Computed values

an O vacancy near the SiO2/4H-SiC(1-100) interface (5.5 Å from interface 2 in a-SiO2, coordinated by 2 Si) was studied in DFT-r2SCAN (remark: one site in one model; the same calculation in HSE06 missed its lab check), where its thermodynamic charge-state transition energy (+2/0) measured from the valence band top of 4H-SiC equals 0.08 eV.